Simulation summary

Task: estimate the PBEsol result for intermetallic TiAlCu3 (R3m, #160) (remark: doubtful: the cell and its end members may not have kept one structure).
Answer: mixing energy relative to TiCu4 and TiAl4 in the I4/m structure -26.18 meV per atom